Simulation summary

When SrMnBi₂ (I4̄m2, tetragonal) is calculated with N12, the calculated energy band gap is 0.00 eV. When NaCN (Cc) (at 0.5 GPa) is calculated with DFT (r2SCAN), the cell parameter a is 6.318 angstrom, the b-axis lattice constant is 3.795 angstrom, the lattice parameter c is 8.402 angstrom, the density ρ is 1.710 g/cm3 and the avg. NN distance rNN is 1.594 angstrom. In the lab, NaCN (Fm-3m) at ambient pressure shows a density of 1.546 g/cm³.